Calculated properties

formula  system  theory  remark  defect level (0/-1) above E_V of a-Al2O3 [eV]  defect level (-1/-2) above E_V of a-Al2O3 [eV]
interstitial oxygen near the interface between amorphous Al2O3 and the underlying amorphous SiO2  defect bonded to 1 Al and 1 Si at q = +1 and to 1 Al and 1 Si at q = -2, located in amorphous SiO2 0.7 Å from interface 2  DFT-r2SCAN  one site in one model; the defect moves or rebonds away from this site; its depth differs with its charge; the same calculation in HSE06 missed its lab check  0.78  1.42